## bare AlN(10-10), C atom (bonded to 3 H and Si; C-Si 1.87 Å) of intact adsorbed SiMe2(NMe2)2, coverage 1.08 per nm²
PBEsol ΔSCF on r²SCAN+rVV10 geometries results
remark: its lab check passed, but had no case like this; at best metastable, as a reacted form is lower
C 1s core-level binding energy (CLBE, from the surface's pre-adsorption vacuum level, aligned to one measured peak): 290.76 eV

## tetragonal (P42/nmc) ZrO2 with Sr on 3.12% of the cation sites and compensating vacancies on 1.56% of the O sites, stress-free, one quasi-random Zr31SrO63 cell
DFT (r2SCAN) results
remark: not checked against measurements
direction-averaged optical permittivity: 5.01

## a-Si3N4 slab terminated by NH2 (4.3 nm⁻²) and NH (4.3 nm⁻²), reaction C6H4N3* + H2 → benzotriazole + H* at a full inhibitor layer of benzotriazole (bound by benzotriazole + NH2* → C6H4N3* + NH3; 3.4 per nm²), lateral cell area 1.16 nm², under 10 Pa of gas
transition-state theory on HSE06-D3(BJ)//r²SCAN+rVV10 results
remark: r2SCAN+rVV10 missed its lab check on layers' densities and losses; its edge-sharing tetrahedra may be unusually reactive; one patch of a glass that a learned potential made; the slab has a lower form
Arrhenius E_a of the reaction from the adsorbed state at 250 °C: 2.33 eV
log10 of the first-order rate constant for reaction of the adsorbed species, in s⁻¹, at 250 °C: -12.4
common logarithm of the rate coefficient for the reverse process (per second) at 250 °C: -6.5
Arrhenius desorption energy E_des of the gaseous product, T = 250 °C: 0.95 eV
log10[k_des(product) (s⁻¹)] at 250 °C: 8.5
log10 of the reactive sticking probability at 250 °C: -24.8

## bare Mo(110), one impact of a neutral 35 eV Ar atom, incident along the normal, on a line that passes 0.87 Å from Mo at the top and 0.84 Å from Mo 2.1 Å below the top, slab at 0 K, depths below the host's highest atom, negative above it
r²SCAN molecular dynamics results
remark: one trajectory, not a mean
E_kin of the projectile at 1 fs: 35.03 eV
E_kin of the projectile at 6 fs: 35.00 eV
E_kin of the projectile at 11 fs: 34.80 eV
E_kin of the projectile at 16 fs: 33.77 eV
E_kin of the projectile at 21.3 fs: 26.72 eV
E_kin of the projectile at 26.4 fs: 11.44 eV

## bare W(110), reaction Hf(NMe2)4 → Hf(NMe2)3* + NMe2* (Hf(NMe2)4 = tetrakis(dimethylamido)hafnium) at a full inhibitor layer of thiophene (bound by thiophene → C4H4S*; 2.7 per nm²), 1.48 nm² cell
r²SCAN+rVV10 results
remark: not checked against measurements
E_TS relative to the separated reactants: 0.61 eV
activation energy E_a referenced to the adsorbed state: 1.60 eV
E_TS(inhibited) − E_TS(uninhibited), each at its best site: 4.20 eV

## amorphous HfO2 with 6.7 OH per nm², reaction O-H* + Hf(NMe2)4 → O-Hf(NMe2)3* + HNMe2 (Hf(NMe2)4 = tetrakis(dimethylamido)hafnium) at a full inhibitor layer of butylamine (bound by BuNH2 + OH* → C4H10N* + H2O; 4.2 per nm²), 1.19 nm² cell, gas at 10 Pa
transition-state theory on r²SCAN+rVV10 results
remark: not checked against measurements; a surface atom is drawn up, over an unknown barrier; an unconfirmed saddle; one patch of a glass that a learned potential made; with estimated vibrations
Arrhenius E_a of the reaction from the adsorbed state at 250 °C: 2.38 eV
base-10 logarithm of the Arrhenius A factor for reaction from the adsorbed precursor state in s⁻¹ at 250 °C: 9.9
log10 of the first-order rate constant for reaction of the adsorbed species, in s⁻¹, at 250 °C: -13.0
common logarithm of the rate coefficient for the reverse process (per second) at 250 °C: 10.4
log10 of the reactive sticking probability at 250 °C: -26.1

## Si(100)(2×1) with two H atoms per dimer (one on each Si), etch step (*Si)SiBr3 → *SiBr + SiBr2(g) (SiBr2 leaving; once the site has reacted with 2 HBr), 1.18 nm² surface cell
HSE06-D3(BJ)//r²SCAN+rVV10 results
remark: its k-points omit Γ, so the gap may be too wide; may include the relief of strain in an etched pit
computed HOMO–LUMO gap of the thin slab after the step (including surface states, any gaseous product removed): 2.29 eV
highest occupied orbital energy ε_HOMO of the slab relative to E_vac (post-step, any volatile product removed): -5.67 eV
bottom of the slab's unoccupied states relative to vacuum at the end of the step, with any evolved gas removed: -3.38 eV

## glassy TiO2, one He atom, deepest energy well in a single cell, centered 2.35 Å from the closest atom of the undisturbed matrix, with a closest contact of 2.41 Å between He and O
rev-vdW-DF2 on r²SCAN+rVV10 geometries results
remark: not checked against measurements; a learned potential made the glass
solution energy E_sol (gas-phase reference, negative = bound): 0.16 eV

## gas-phase dissociative ionization e⁻ + InMe2(SiMe3) → InMe(SiMe3)⁺ + CH3 + 2 e⁻
ωB97M-V//ωB97X-D3(BJ) results
remark: not checked against measurements
thermochemical threshold at 0 K: 8.04 eV

## electron-impact ion-pair formation from gas-phase NbOF giving NbO⁺ and F⁻
r²SCAN-D4//ωB97X-D3(BJ) results
remark: not checked against measurements
thermochemical threshold at 0 K: 10.03 eV

## ZrSi2 (zirconium disilicide) [Cmcm], (1 3 0) facet, outer planes as cut: Zr/Si/Si/Zr at depths of 0.0/0.1/1.0/1.1 Å, axes: 3.7 × 14.8 × 3.7 Å
optB88-vdW//rev-vdW-DF2 results
remark: not checked against measurements
surface energy per unit area (at mid-range chemical potentials): 1.88 J/m²

## the gas-phase dissociative electron attachment e⁻ + TaFCl4 → TaFCl3⁻ + Cl
r²SCAN-D4//ωB97X-D3(BJ) results
remark: not checked against measurements
thermochemical threshold at 0 K: 2.22 eV

## a-SiO2 with 4.1 surface OH sites per nm², etch step (*O)3SiF + H2S(g) → (*O)2SiF(SH) + *OH (H2S breaking the Si-O back bond), Si center, neighbors before reaction F (1.58 Å), O (1.60 Å), O (1.61 Å) and O (1.63 Å), scission of the 1.63 Å bond, 1.45 nm² cell
rev-vdW-DF2//r²SCAN+rVV10 results
remark: r2SCAN+rVV10 missed its lab check on barriers; one patch of a glass that a learned potential made; one site of one small amorphous model; the reference surface relaxed to a lower form; the surface is metastable, as it has a lower form
forward barrier from the adsorbed state: 1.79 eV
TS energy relative to isolated reactants: 1.38 eV
E_a (reverse): 1.80 eV
effective barrier (largest energy rise from an earlier to a later state along the pathway): 1.79 eV

## an extra Ru atom in hydrogenated amorphous silicon nitride (SiN:H) with 20% H, charge +2, Fermi level at mid-gap, mean over cells' lowest sites
DFT (r2SCAN) results
remark: not checked against measurements; the glass is a bond-switching model; the glass settled further in some cells
solution energy with bulk ruthenium as the reference state: 4.23 eV
insertion energy relative to an isolated Ru atom: -2.04 eV

## one Ni atom on free-standing monolayer 1T-TiS2 with one S vacancy in the upper face
HSE06+rVV10 on r²SCAN+rVV10 geometries results
remark: not checked against measurements
penetration barrier from above, relative to the landing site: 1.31 eV
activation energy for passing through the sheet from below, starting from the landing site: 1.71 eV

## cyclo[C(CH2CH3)CH2CH2CHCH]* on Co/Si-terminated CoSi2(110)
r²SCAN+rVV10//rev-vdW-DF2 results
remark: the same calculation in rev-vdW-DF2 missed its lab check
formation energy (reference species: CH4(g), H2(g)): 5.98 eV